crystal & space group & method & band gap of a free layer in HSE06 [eV] \\
\hline
AsS & Pbcn & the single-layer tool (HSE06, on r2SCAN+D4's structure) & 2.22 \\
Sb$_{2}$Te$_{2}$S & R$\bar{3}$m & DFT-HSE06 & 1.19 \\